We ran HSE06 on Ta6WMo5 in Immm and found that its density of states N(E) averaged over approximately EF ± 0.4 eV is 0.657 states/eV per atom. When Pb replacing Cd (site 4 of 4) in Cd4MgS3Se2 in Cm (substitution level 1/16) is calculated with HSE06, the substitutional energy is 1.06 eV. We ran r²SCAN on MgSr2TeO6 in C2/m and found that its calculated width of the largest electronic gap close to EF is 3.534 eV and its calculated energy gap between occupied and unoccupied states is 3.534 eV. We ran SevenNet-0+D3(BJ) (machine-learned potential) on Al2Ga2InP3Sb2 in C2 and found that its Voigt–Reuss–Hill shear modulus is 20.91 GPa, its polycrystalline Young's modulus (Hill) is 56.51 GPa, its Γ-point frequency of the computational cell's topmost phonon branch is 384.4 cm^-1, its mixing energy relative to In3Al2P3Sb2 and Ga3Al2P3Sb2 in the Imm2 structure is 4.309 meV atom⁻¹, its polycrystalline Poisson's ratio ν (Hill average) is 0.352 and its Vickers hardness (empirical model) is 3.157 GPa.